Computed values

Calculations on a C atom (in C3H9Si; bonded to 3 H and Si; one of 3 alike) of the adsorbed product of the step O-H* + SiMe3(NMe2) → O-SiMe3* + HNMe2 on dried a-SiO₂ slab with a free OH coverage of 1.4 nm⁻² and strained Si exposed at the surface (adsorbed at an areal density of 0.69/nm²) with r2SCAN on r2SCAN+rVV10 geometries (remark: one small patch, and a learned potential made the glass; the surface is metastable, as it has a lower form; the product may have lower forms) yield a Bader atomic charge q(C) in the electronic ground state of -0.77 e, a q_Bader(C) with the core hole (hole charge included) of -1.37 e, a Bader electron gain ΔN of the adsorbate in response to core ionization (overestimates the transferred charge) of 0.06 and an initial-state ΔBE(C 1s) range across like atoms (max − min) of 0.08 eV.